DFT results

Calculations on cyclo[CCH2CH2CHCHCH2CH2CH] adsorbed on Ir(111) precovered with 5.0 O per nm² (slab area 1.61 × 10⁻¹⁴ cm² per cell) with rev-vdW-DF2 yield a shortest bond from adsorbate C to surface Ir of 2.09 Å and a longest C-C bond length within the adsorbate of 1.56 Å.
Calculations on CH3CCHCCH adsorbed on the Al/Ir-terminated IrAl(110) surface with rev-vdW-DF2 yield a shortest bond from adsorbate C to surface Ir of 2.02 Å, a shortest bond from adsorbate C to surface Al of 2.18 Å and a longest C-C bond length within the adsorbate of 1.50 Å.